Compound  Case  Theory  Remark  O 1s binding energy (referenced to the vacuum level of the adsorbate-free surface, calibrated to one measured line) [eV]  XPS chemical shift of O 1s from the substrate component [eV]  O 1s core-level shift excluding final-state screening, relative to the same line of the substrate [eV]  Core-hole screening contribution to the O 1s BE shift relative to the substrate signal [eV]
clean (001) face of HfO2 in the monoclinic phase  O atom (bonded to N, and to 2 Hf of the surface) of intact adsorbed N2O, adsorbed at an areal density of 0.95/nm²  r2SCAN ΔSCF on r2SCAN+rVV10 geometries  its lab check passed, but had no case like this; the surface is metastable, as it has a lower form  538.08  2.04  1.61  0.43